First-principles data

monoclinic WTiN4H2 (001) surface [Pm] by r²SCAN+rVV10 -> surface energy σ 0.52 J/m^2
MgCl2·2H2O [C2/m], (20-1) surface by r²SCAN+rVV10 -> surface energy σ 0.24 J/m^2
orthorhombic In4NiSr (100) surface [Cmcm], no spin by r2SCAN -> surface energy σ 0.81 J/m^2
rhombohedral AlLaO3 (01-18) surface by r2SCAN -> surface energy σ 1.59 J/m^2